Simulation summary

* SnSiO4 in I-4: PBE+D3(BJ) theoretical smallest direct gap 3.516 eV
* cadmium zinc bromide CdZnBr$_{4}$, atomically thin sheet: HSE06 theoretical smallest direct gap 4.543 eV
* ZrSi2O6 in C222, on the lattice of GeSi2O6: PBE theoretical smallest direct gap 4.733 eV
* SrTi2PbO6 in P4/mmm, at 2 GPa: HSE06 theoretical smallest direct gap 3.385 eV
* ZrSnHf2Si2O12 in C2: HSE06@PBE theoretical smallest direct gap 5.765 eV
* zinc-blende SiGe in F-43m, -0.75% biaxial strain in the (001) plane: GFN1-xTB (tight binding) theoretical smallest direct gap 1.843 eV
* GeSi$_{7}$ in P-43m, under uniaxial strain of +1% in the [111] direction: GFN1-xTB (tight binding) theoretical smallest direct gap 0.218 eV
* Ba2SrTi3O9 in P4mm: vdW-DF-cx theoretical smallest direct gap 2.388 eV
* As$_{2}$Se$_{3}$, atomically thin sheet, in-plane ε$_{xx}$ = ε$_{yy}$ = +2.4%: HSE06@PBE theoretical smallest direct gap 2.481 eV
* platinum selenide PtSe$_{2}$, atomically thin sheet, constrained to the ZrSe$_{2}$ lattice: HSEsol theoretical smallest direct gap 1.997 eV
* HgCd$_{3}$S$_{2}$Se$_{2}$ in Pmm2: r2SCAN+D3(BJ) theoretical smallest direct gap 0.716 eV
* rubidium lithium sulfide RbLiS in P6$_{3}$/mmc, constrained to the KLiS lattice: PBE theoretical smallest direct gap 2.932 eV
* hafnium zirconium oxide HfZrO$_{4}$ in P-4m2, under uniaxial strain of -0.8% in the [001] direction: HSE06@PBE theoretical smallest direct gap 6.333 eV
* molybdenum telluride MoTe$_{2}$, atomically thin sheet, in-plane uniaxial ε = +4.5%, ⊥ shortest lattice translation: HSE06@PBE theoretical smallest direct gap 1.487 eV
* Sc2PbSnO6 in R3: r2SCAN theoretical smallest direct gap 2.751 eV
* monoclinic NaOH in P2$_{1}$/m, under uniaxial strain of -3% in the [100] direction: HSE06@PBE theoretical smallest direct gap 4.658 eV